formula; space group; system; functional; result
MnNi6Ga; P4/mmm; ε_[001] = -0.8%, uniaxial; PBEsol; "energy relative to the unstrained cell 0.322 meV/atom; uniaxial stress, positive in tension -1.140 GPa"
NbV8Mo; C2/m; -; PBEsol; volume 13.6 Å³ per atom